Ga2SrB2O7 (Cmcm, orthorhombic)
functional: PBEsol, fully quasi-harmonic
mean linear thermal expansion at 300 K in the full quasi-harmonic approximation by PBEsol: 8.2 10⁻⁶/K